We ran r²SCAN on In6S7 (hexaindium heptasulfide) in P21/m and found that its electrons per atom (filled shells, In 5s) is 1.1, its band centre from the valence band top (filled shells, In 5s) is -5.36 eV, its electrons per atom (filled shells, In 5p) is 1.4, its electrons per atom (filled shells, S 3p) is 4.6 and its band centre from the valence band top (filled shells, S 3p) is -3.28 eV. When ZnV3O8 in Cm is calculated with r2SCAN+U, the electrons per atom (filled shells, Zn 3d) is 9.9, the band centre from the valence band top (filled shells, Zn 3d) is -5.06 eV, the electrons per atom (filled shells, V 3d) is 2.9, the band centre from the valence band top (filled shells, V 3d) is -4.50 eV, the electrons per atom (filled shells, O 2p) is 4.9 and the band centre from the valence band top (filled shells, O 2p) is -3.88 eV. We ran r²SCAN on ScPdZnGa in F-43m and found that its electrons per atom (filled shells, Ga 4s) is 1.3, its band centre from the Fermi level (filled shells, Ga 4s) is -6.98 eV, its electrons per atom (filled shells, Ga 4p) is 2.9 and its band centre from the Fermi level (filled shells, Ga 4p) is -3.09 eV. When Y5ZrAg4 in P4/mmm is calculated with r²SCAN, the electrons per atom (filled shells, Y 4d) is 2.1, the band centre from the Fermi level (filled shells, Y 4d) is -1.67 eV, the electrons per atom (filled shells, Zr 4d) is 3.1, the band centre from the Fermi level (filled shells, Zr 4d) is -0.90 eV, the electrons per atom (filled shells, Ag 4d) is 9.7 and the band centre from the Fermi level (filled shells, Ag 4d) is -5.26 eV. When La3FeGa3Ge2 in P-62m is calculated with r²SCAN, the electrons per atom (filled shells, La 5d) is 2.2, the band centre from the Fermi level (filled shells, La 5d) is -2.34 eV, the electrons per atom (filled shells, La 4f) is 0.2, the band centre from the Fermi level (filled shells, La 4f) is -1.52 eV, the electrons per atom (filled shells, Fe 3d) is 6.7 and the band centre from the Fermi level (filled shells, Fe 3d) is -2.20 eV. When Cs4Cu2BiAs in Amm2 is calculated with r2SCAN+rVV10, the electrons per atom (filled shells, Bi 6p) is 4.6, the band centre from the valence band top (filled shells, Bi 6p) is -1.17 eV, the electrons per atom (filled shells, As 4s) is 1.8, the band centre from the valence band top (filled shells, As 4s) is -9.86 eV, the electrons per atom (filled shells, As 4p) is 4.6 and the band centre from the valence band top (filled shells, As 4p) is -1.52 eV. We ran r2SCAN+rVV10 on Sn2GeS4 in P21/m and found that its electrons per atom (filled shells, S 3p) is 4.6 and its band centre from the valence band top (filled shells, S 3p) is -2.60 eV. We ran r²SCAN on B2 TmCd and found that its electrons per atom (filled shells, Tm 5d) is 2.4, its band centre from the Fermi level (filled shells, Tm 5d) is -1.80 eV, its electrons per atom (filled shells, Cd 4d) is 9.9 and its band centre from the Fermi level (filled shells, Cd 4d) is -9.04 eV.